Simulation summary

## 4H-carborundum (space group P6<sub>3</sub>mc, #186), substitutional Rh on the Si site (Rh<sub>Si</sub>), 4H polytype, charge -1, spin 1, on the hexagonal site of Si, about Cs symmetry, nucleus: C with 4 Si at 1.87 to 1.89 Å, 4.77 Å from the atom with the most spin, mean of 4 alike
DD-PBE0 on HSE06 geometries results
remark: the ground state is unsure
isotropic ¹³C hyperfine coupling a: 7.36 MHz
axial ¹³C hyperfine coupling b (A∥ = a + 2b): 0.89 MHz
net spin on the atom (in its Voronoi cell): 0.017 electrons